crystal	case	theory	remark	result
SiHI$_{2}$/Mo(111)	-	rev-vdW-DF2	some starts fell apart, so it may be short-lived	net Bader charge on the adsorbate -0.59 e; work function change on adsorption (one adsorbate per 1.2 nm²) -0.01 eV; highest harmonic wavenumber of the adsorbate 1538 cm-1
CCCCC adsorbed on Al/Rh-terminated RhAl(110)	-	rev-vdW-DF2	-	net Bader charge on the adsorbate -1.71 e; work function change on adsorption (one adsorbate per 1.01 nm²) 0.14 eV; highest harmonic wavenumber of the adsorbate 1791 cm-1
SiMe2Cl2 adsorbed on bare α-Al2O3(0001)	coverage 0.73 per nm², intact	r2SCAN+rVV10	at best metastable, as a reacted form is lower in r2SCAN+rVV10	net Bader charge on the adsorbate 0.00 e; vacuum level shift on adsorption -0.17 eV
CCHCO adsorbed on Ir(111)	-	rev-vdW-DF2	-	net Bader charge on the adsorbate -0.49 e; work function change on adsorption (one adsorbate per 1.03 nm²) 0.05 eV; highest harmonic wavenumber of the adsorbate 3049 cm-1
CH3N(CH2)CH3 adsorbed on Ru(0001)	-	rev-vdW-DF2	-	net Bader charge on the adsorbate -0.18 e; work function change on adsorption (one adsorbate per 1.02 nm²) -1.11 eV; highest harmonic wavenumber of the adsorbate 3023 cm-1
iPrOH adsorbed on Si(111), with one H on each top Si atom	associative (non-dissociative) adsorption at 0.87 nm⁻²	r2SCAN+rVV10	-	net Bader charge on the adsorbate -0.01 e; vacuum level shift on adsorption 0.14 eV
SiMe2(NMe2)2 adsorbed on β-Si3N4(0001) with 6.0 NH2 and 6.0 NH per nm²	coverage 0.67 per nm², intact	r2SCAN+rVV10	-	net Bader charge on the adsorbate 0.01 e; vacuum level shift on adsorption -0.07 eV
Rh(cyclo[C(CHCH3)CHCHCHCH]) adsorbed on Rh(111) precovered with 4.0 N per nm²	in-plane cell area 1.01 nm²	rev-vdW-DF2	-	net Bader charge on the adsorbate 0.44 e; work function change on adsorption -1.43 eV; highest harmonic wavenumber of the adsorbate 3154 cm-1
trifluoroacetylacetone (enol) adsorbed on bare TiN(100)	associative (non-dissociative) adsorption at 0.86 nm⁻²	r2SCAN+rVV10	at best metastable, as a reacted form is lower in r2SCAN+rVV10	net Bader charge on the adsorbate -1.29 e; work function change on adsorption 0.91 eV
pyrrole adsorbed on bare β-Mo2N(001)	associative (non-dissociative) adsorption at 0.69 nm⁻²	r2SCAN+rVV10	the surface is metastable, as it has a lower form	net Bader charge on the adsorbate -0.91 e; work function change on adsorption -0.43 eV
PH$_{3}$(ads) on surface-fluorinated monoclinic-phase ZrO$_{2}$($\bar{1}$11) with 18.0 F per 100 Å²	associative (non-dissociative) adsorption at 0.75 nm⁻²	r2SCAN+rVV10	the surface is metastable, as it has a lower form; a bond of the surface opens	net Bader charge on the adsorbate 0.16 e; vacuum level shift on adsorption -0.47 eV
freestanding MoS$_{2}$ monolayer with adsorbed MoF$_{6}$	associative (non-dissociative) adsorption at 0.72 nm⁻²	r2SCAN+rVV10	the gap nearly closes, so it's sensitive to the cell and method	net Bader charge on the adsorbate -0.11 e; vacuum level shift on adsorption 0.18 eV